Computed values

| formula | space group | method | result |
|---|---|---|---|
| La3Ga2Ge4 | C2/m | r2SCAN | formation energy from the elements -0.8 eV per atom |
| BaOs(PO4)2 | #12 | r2SCAN | energy offset ΔE to the next same-spin valence band 0.54 eV |
| Sc3GaC | #221 | r2SCAN | shortest Sc–C bond length 2.23 angstrom; shortest Sc–Ga bond length 3.16 angstrom |
| C6H4Cl3N | #4 | r2SCAN+rVV10 | Cl 3p PDOS per atom integrated over occupied states 5.1; VBM-referenced center of mass of the occupied Cl 3p partial DOS -3.78 eV |
| Mn5Ru6Ga | #65 | r2SCAN | C44 151 GPa; C55 152 GPa; C66 73.7 GPa |
| BaAg2SiSe2S2 | C2 | r2SCAN+rVV10 | rate of change of the band gap with pressure -28.2 meV/GPa; calculated volume deformation potential of the band gap aV 1.21 eV; calculated slope of the minimum direct gap vs. ln(V/V0) 1.39 eV; K 42.8 GPa |
| La8GeAs3Te4 | #166 | r2SCAN+rVV10 | formation energy from the elements -1.8 eV per atom |
| PtAu(SO4)2 | #12 | HSE06 | calculated E_gap 1.7 eV |
| LiYCr2O8 | #119 | r2SCAN | energy above the convex hull 3 meV atom⁻¹; cohesive energy (E_coh) 5.34 eV per atom; ρ 3.57 g/cm3 |
| Sc3Zr3FeTe2 | #189 | r2SCAN | N(EF) including spin-orbit coupling 1.03 per eV per atom |
| Ba3YRh2O9 | #164 | r2SCAN | volume 14 Å^3/atom |
| Na2LiCaCl5 | #36 | HSE06 | calculated E_gap 6.4 eV |
| CaRhSb2 | #160 | r2SCAN+rVV10 | optical absorption per unit volume of a small spherical particle in water between 400 and 700 nm 18 μm²/μm³; optical absorption per unit volume of a small spherical particle in water between 700 and 1350 nm 5.6 μm²/μm³ |
| AgScP2Se6 | #163 | r2SCAN+rVV10 | electron DOS mass mde 7.0 m0; CB effective density of states at room temperature 4.7e+20 cm⁻³; energy separation between the two lowest conduction bands 0.00 eV; hole effective mass 1.7 m0; valence-band density-of-states effective mass 5.1 m0; effective valence band density of states (300 K) 2.9e+20 cm⁻³ |
| Sm3FeGaS7 | #173 | r2SCAN | compression modulus 65 GPa |
| Tb2Pd2Sn | #127 | r2SCAN | Tb 5d PDOS per atom integrated over occupied states 2.1; centre of gravity of the occupied Tb 5d states with respect to the Fermi energy -2.63 eV; Pd 4d PDOS per atom integrated over occupied states 9.3; centre of gravity of the occupied Pd 4d states with respect to the Fermi energy -3.51 eV; Sn 5s PDOS per atom integrated over occupied states 1.4; centre of gravity of the occupied Sn 5s states with respect to the Fermi energy -7.57 eV |